First-principles data

At the r2SCANh level, LaCrSbO6 (Cc) shows a volume of 13.2 Å3/atom.